| Crystal | System | Theory | Remark | Harmonic vibrational frequency [cm⁻¹] |
|---|---|---|---|---|
| alpha-cristobalite SiO2 (101) surface carrying 4.9 × 10¹⁴ single silanols/cm² | band of the Si-O stretch of OH bonded to Si (mixed with the bend of OH bonded to Si; motion of the slab's own bonds; the lower in wavenumber of 2 such; one mode per cell) at the reacting site before the step O-MoOCl3* + H → O-MoOCl2* + HCl (earlier: MoOCl4 binds at O-H and loses Cl as HCl), A_cell = 1.6 nm² | rev-vdW-DF2 | such values missed their lab check in r2SCAN+rVV10; less sure, as it couples to atoms that were held | 850 |